Computed values

the (0 6 1) orthorhombic Fe5B2 surface (Cmmm, no. 65) was studied in r2SCAN+rVV10, where its work function Φ equals 4.90 eV. monoclinic Sr3AsP (P21/c, no. 14) was studied in DFT-r2SCAN, where its largest principal value of the r2SCAN BTE lattice thermal conductivity tensor at room temperature equals 1.54 W/m·K. Sr14Nb6O29 (P1) was studied in r2SCAN+rVV10, where its shear modulus G equals 50 GPa and its elastic modulus equals 130 GPa. orthorhombic Li3Cd2In3 (Immm, no. 71) was studied in DFT-r2SCAN, where its r2SCAN electron-phonon resistivity at room temperature in the lowest-resistivity direction, including any SOC correction equals 9.15 μΩ cm. Within Boltzmann equation in r2SCAN+rVV10, tetragonal BaCdSbF (P4/nmm, no. 129) is found to have a ratio of coherence conductivity κ_c to total lattice thermal conductivity κ_L at room temperature (BTE with the r2SCAN functional) of 3.95 %, a lattice thermal conductivity anisotropy ratio κ_max/κ_min at room temperature (BTE, r2SCAN) of 1.63, a lowest directional κ_L at room temperature (r2SCAN, phonon BTE) of 1.77 W/m·K, a ⟨Γ/ω⟩ (phonon BTE, r2SCAN, 300 K) of 2.84 % and an average lattice thermal conductivity at room temperature (r2SCAN+rVV10) of 2.5 W/m·K. Within r2SCAN+rVV10, trigonal Rb3Y(BO3)2 (P-3m1, no. 164) is found to have a magnetic moment of 0.00 μB per atom. Within DFT-r2SCAN, orthorhombic FeCo6Al5 (Cmmm, no. 65) is found to have a heat of formation of -0.46 eV/atom. Heusler Fe2MnSi was studied in DFT-r2SCAN, where its bulk modulus B_0 equals 223 GPa.